Computed values

r2SCAN+rVV10 run on clean (111) surface of platinum, Cl atom (bonded to 3 Pt of the surface; one of 2 alike) of the adsorbed product of the step MoO2Cl* → MoO2* + Cl* (earlier: MoO2Cl2 dissociates at its bond to Cl), coverage 0.94 × 10¹⁴ cm⁻² (remark: the program warned about the relaxation's electronic state; the product may have lower forms) finished: shortest Cl–Pt bond length to the surface = 2.45 angstrom, maximum Cl–Pt bond distance to the substrate = 2.49 angstrom, height above the topmost non-hydrogen atom of the adsorbate-free surface = 1.8 angstrom